First-principles data

Crystal	Symmetry	Case	Functional	Remark	Result
amorphous Ga-Zn oxide (Ga:Zn = 5:1)	-	Ga atom (with a share of the trapped electrons; neighbours O at 1.87, 1.99 and 2.01 Å; nearest metal Ga at 2.53 Å; 1.18 Å from the defect) at an O vacancy with one H 2.0 Å away (charge -1; as H on metal; the missing O was bonded to 3 Ga; the metals nearest to the vacant site are Ga at 1.2 Å, Ga at 1.5 Å, Ga at 2.9 Å, Ga at 3.3 Å and Ga at 3.5 Å)	DFT (r2SCAN)	such values missed their lab check; a learned potential made the glass; metals trap two of the electrons; includes a lasting rearrangement of the glass	⁷¹Ga C_Q 29.4 MHz; η_Q 0.78
bare β-Ga₂O₃(010)	-	ordered monolayer of the sulfonic acid C4H10O3S (R-SO3H → RSO3* + H*, R = butyl, H* on a surface anion)	optB88-vdW on rev-vdW-DF2 geometries	not checked against measurements; the uncoated surface has a lower, rebuilt form; a small difference, which magnifies errors	ΔE per added molecule (1.46 → 2.91 molecules/nm², ΔE < 0 favorable) -3.0 eV; ΔE per added molecule (2.91 → 4.37 molecules/nm², ΔE < 0 favorable) -2.8 eV
loss of one H atom from adsorbed CH₃C to the Al/Ru-terminated RuAl(110) surface, leaving CH₂C* and H*	-	-	r2SCAN+rVV10//rev-vdW-DF2	not checked against measurements; the slab's lower magnetic state isn't used	Δ_rE for separately adsorbed species 0.05 eV
4H-SiC(0001):OH (1 OH per top Si)	-	band of the O-H stretch of weakly hydrogen-bonded OH bonded to Si (3 modes per cell) at the reacting site after the step O-H* + HfCl4 → O-HfCl3* + HCl, supercell cross-section 1.0 nm²	rev-vdW-DF2	an idealized termination; the product may have lower forms	average bond length for the stretching mode 0.980 Å
gaseous ZnMe(CH2SiMe3)	-	name: methyl(trimethylsilylmethyl)zinc	binary-encounter-Bethe (BEB) theory on Hartree-Fock orbitals with an ωB97M-V threshold	this method missed its lab check	maximum total EI cross section 20.5 Å²
a bilayer of boron phosphide on MoSSe (Se-Mo-S from the bottom) in AbA Ba stacking	-	sites lettered from the bottom, anions in capitals, strained to a common lattice	r2SCAN+rVV10	not checked against measurements	distance from the top atomic plane of the lower layer to the bottom atomic plane of the upper layer 3.515 Å; out-of-plane potential difference (top minus bottom, in vacuum) -633.7 mV; rigid-layer shear (C) mode frequency 11.7 1/cm; interlayer breathing mode of rigid layers 52.2 1/cm; transferred electron density Δn (bottom layer → top layer) -5.14 ×10¹² cm⁻²
gaseous La(NMe2)2(OH)	-	name: bis(dimethylamido)(hydroxo)lanthanum	G0W0@ωB97X-D3(BJ)//ωB97X-D3(BJ)	not checked against measurements	vertical ionization energy from occupied level 13 (counted from the HOMO, degenerate levels as one) 14.9 eV; vertical ionization energy from occupied level 14 (counted from the HOMO, degenerate levels as one) 15.4 eV; vertical ionization energy from occupied level 15 (counted from the HOMO, degenerate levels as one) 19.2 eV; vertical ionization energy from occupied level 16 (counted from the HOMO, degenerate levels as one) 22.3 eV; vertical ionization energy from occupied level 17 (counted from the HOMO, degenerate levels as one) 24.3 eV; vertical ionization energy from occupied level 18 (counted from the HOMO, degenerate levels as one) 24.3 eV
monoclinic ZrO₂	P2₁/c	Ir_Zr defect, total spin moment of 1 μB in the -4 charge state and 0 μB in the -5 charge state	HISS + one-dimensional multiphonon theory with HSE06 coupling	it has rearranged away from the named sites; one charge is never the lowest (negative U); other routes probably dominate; the repulsion is overstated; such values missed their lab check badly, and real capture can be far faster	electron-capture cross section of the -4 charge state at 300 K, direct multiphonon process 5.2e-23 cm²
aqueous GeH₂F-SiH₃ + HF₂⁻ reaction (Ge–Si cleavage, SiGe cluster model)	-	3 added explicit waters, c(etchant) = 1 mol/L, direct no-adduct path instead of the lowest path located	ωB97M-V/SMD//B3LYP-D4	this method missed its lab check; ωB97M-V's barriers for Ge and SiGe are far above those from measured etch rates	Gibbs free energy of activation ΔG‡ at 25 °C for the greatest climb from the reactants or any previously reached minimum 151.5 kJ/mol
a-BN (sp²)	-	reaction B-N + HBr → B-Br + H-N of one molecule with one B-N bond, for one representative 1.44 Å B–N bond, attacked B coordinated by 3 N, leaving N by 3 B, at 110° and 119° to the breaking bond	r2SCAN+rVV10	not checked against measurements; the glass is a bond-switching model	relative energy ΔE of the reactant complex (free gas + empty glass = 0) 0.48 eV
clean β-Si₃N₄(0001) surface	-	Si atom (in Cl2Si; bonded to 2 Cl, and to 3 N of the surface) of the adsorbed product of the step SiCl3* → SiCl2* + Cl* (earlier: Si2Cl6 dissociates at its bond to SiCl3; SiCl3 = trichlorosilyl), surface concentration Γ = 0.67 nm⁻²	PBEsol ΔSCF on r2SCAN+rVV10 geometries	not checked against measurements; the surface is metastable, as it has a lower form; the product may have lower forms	Si 2p3/2 BE shift (reference: Si attached to Si and 3 Cl in Si₂Cl₆ vapor) -0.21 eV
V_Ga near the HfO₂/(0001)-oriented GaN interface	-	6.1-Å depth in GaN relative to interface 1, (0001) (Ga-polar) GaN face adjoining HfO₂, bonded to 4 N atoms	DFT (r2SCAN)	one site in one model; a metastable level in HSE06; the defect moves or rebonds away from this site; the same calculation in HSE06 missed its lab check	E_t − E_v (+3/+2), GaN 0.42 eV